{"formula": "amorphous In-Zn-O with In:Zn = 1:3", "case": "Zn atom (bonded to 4 O; 2.57 Å from the defect) at an O vacancy (charge 0; the missing O was bonded to 4 Zn; nearest metals Zn at 1.2 Å, Zn at 1.5 Å, Zn at 2.6 Å, Zn at 3.0 Å and Zn at 3.0 Å)", "xc": "HSE06 on r²SCAN geometries", "remark": "such values missed their lab check; a learned potential made the glass; it may ionize in a larger cell; includes a lasting rearrangement of the glass", "electric quadrupole interaction constant C_Q(⁶⁷Zn) [MHz]": 23.6}
{"formula": "perovskite polymorph of NaTaO3", "case": "(111) epilayer, in-plane strain -2%, space group P21/c, pseudocubic a ≤ b ≤ c, monodomain, strain clamped, T = 0 K", "xc": "r²SCAN+rVV10 with PBEsol's Born charges and ε∞", "remark": "this method missed its lab check; its force constants are noisier than usual; the soft mode is very sensitive to the pseudopotentials", "smallest principal component of the static permittivity tensor": 72.0, "principal static dielectric constant ε_2 (ε_1 ≤ ε_2 ≤ ε_3)": 79.5, "static relative permittivity ε_r (maximum principal value)": 106}
{"formula": "α-Al2O3 (surface orientation (0001), no adsorbates)", "case": "ordered monolayer of the carboxylic acid C7HF5O2 (R-COOH → RCOO* + H*, R = pentafluorophenyl, H* on a surface anion), coverage 2.04 molecules nm⁻², 2 per surface cell", "xc": "BEEF-vdW on rev-vdW-DF2 geometries", "remark": "not checked against measurements; a surface atom has sunk, which raises the work function, and another form may be as low", "energy change per molecule on reaction of the gas with the uncoated surface (negative if energy is released) [eV]": -2.68}
{"formula": "hydroxyl-terminated bixbyite In2O3(111) with 3.4 bridging OH groups per square nanometer", "case": "Mg atom (in C5H5Mg; bonded to 5 C, and to 2 O of the surface) of the adsorbed product of the step O-H* + MgCp2 → O-Mg(C5H5)* + CpH, areal coverage of 0.56 per square nanometer", "xc": "PBEsol ΔSCF on r²SCAN+rVV10 geometries", "remark": "its lab check passed, but had no case like this; its calibration, in a metal, may not carry over; the product may have lower forms", "binding energy E_b of the magnesium 2p3/2 level with respect to the vacuum level of the surface without adsorbates (calibrated to one measured line) [eV]": 54.46}